Simulation summary

Crystal & System & Functional & Remark & Reaction barrier referenced to the separately adsorbed reactants [eV] \\
\hline
reaction Ru(cymene)(chd)* + O* → Ru(cyclo[CH2CHCHCHCHCH])(cymene)* + OH* on Ru(10-15) & chd: 1,3-cyclohexadiene, cymene: p-cymene & RPBE//rev-vdW-DF2 & the barrier may be far too high, as the path may not begin at the reactant's lowest pose & 1.50 \\